First-principles data

VMoO$_{5}$ (P4/n, tetragonal), $\mathrm{Gd_{Mo}}$, 1 in every 4 substituted by HSE => spin polarization around the Fermi energy 86.08 %, M$_{tot}$ per cell 8 μB, maximum local spin moment 6.905 μB
HfPdSi (Pnma), As substituting for Si, 1 in 8 by LDA+SOC => theoretical energy of the lowest unoccupied state relative to the highest occupied state 0.000 eV
RbAlO$_{2}$ (I-42d, tetragonal) by HSE12s => theoretical band-gap energy 5.91 eV
RhNi3Se8 (P-3m1), sheet, 1 layer by r2SCAN+rVV10 => electronic density of states near the Fermi level (within about 0.2 eV) 0.358 states/eV per atom
HfPtNiIn (F-43m), (110) surface, 6.8 Å film by HSE (remark: doubtful: it includes the strain energy of another functional's geometry) => surface energy 1.52 J/m2
Sc$_{2}$MnFeCGe$_{2}$ (Cm, monoclinic) by GGA-PBEsol => average volume per atom 14.1 Å3/atom
YScSe$_{2}$ (R-3m, rhombohedral), $\mathrm{Cl_{Se}}$, 1 in every 14 substituted by GGA-PBEsol (remark: doubtful) => ΔE$_{sub}$ 0.94 eV
ScNi2Ge3 (I4/mmm), (101) surface, 7.7 Å film by GGA-PBEsol => WF 4.69 eV